DFT results

1. cubic lithium zinc antimonide (F4̄3m): derived from the RPA on formation and cohesion (on PBEsol's orbitals) RPA-calculated energy of formation per atom of lithium -1.32 eV
2. trigonal Li₇Sn₂ (P3̄m1): derived from the RPA on formation and cohesion (on PBEsol's orbitals) RPA-calculated energy of formation per atom of lithium -0.53 eV